Formula  Case  Functional  Remark  Segregation energy from the film's middle (negative if favorable) [eV per Sr]
free-standing ZrO2 slab (parent phase: polar orthorhombic Pca21, orientation: (010), cation layers: 6)  polarization axis c, 2×1 in-plane supercell, no surface passivation, 1 Zr replaced by Sr plus 1 O vacancy per 54 Å², substitution one cation layer below the outermost  r2SCAN+rVV10  this method missed its lab check; includes a rearrangement of a face with the dopants in the middle  0.221